Computed values

Q: What does DFT-HSE06 give for N in an interstitial position (Nᵢ) in hafnium zirconate (No. 4) (alloy with an ordered atomic arrangement)?
A: The minimum N–O interatomic distance in charge state +3 is 1.39 Å, the minimum N–O interatomic distance in charge state +1 is 1.40 Å, the minimum N–O interatomic distance in charge state 0 is 1.35 Å, the minimum N–O interatomic distance in charge state -1 is 1.44 Å and the minimum N–Zr interatomic distance in charge state -3 is 2.06 Å.

Q: What does DFT-r2SCAN give for N in an interstitial position (Nᵢ) in YAG (yttrium aluminum garnet) (remark: this charge state isn't settled)?
A: The minimum N–O interatomic distance in charge state +3 is 1.28 Å, the minimum N–O interatomic distance in charge state +2 is 1.36 Å, the minimum N–O interatomic distance in charge state 0 is 1.36 Å, the minimum N–O interatomic distance in charge state -1 is 1.48 Å and the minimum N–Al interatomic distance in charge state -3 is 1.79 Å.

Q: What does DFT-r2SCAN give for N on O's site in MgAl2O4 spinel (Fd-3m)?
A: The minimum N–O interatomic distance in charge state +4 is 1.34 Å, the N displacement from the ideal lattice site, charge state +4 is 1.51 Å, the minimum N–O interatomic distance in charge state +2 is 1.46 Å, the N displacement from the ideal lattice site, charge state +2 is 0.89 Å, the minimum N–Mg interatomic distance in charge state +1 is 2.02 Å and the N displacement from the ideal lattice site, charge state +1 is 0.20 Å.

Q: What does DFT-HSE06 give for N on O's site in α-Ga2O3 (R-3c) (remark: this charge state isn't settled)?
A: The minimum N–O interatomic distance in charge state +5 is 1.25 Å, the N displacement from the ideal lattice site, charge state +5 is 1.61 Å, the minimum N–Ga interatomic distance in charge state 0 is 1.94 Å, the N displacement from the ideal lattice site, charge state 0 is 0.05 Å, the minimum N–Ga interatomic distance in charge state -1 is 1.89 Å and the N displacement from the ideal lattice site, charge state -1 is 0.05 Å.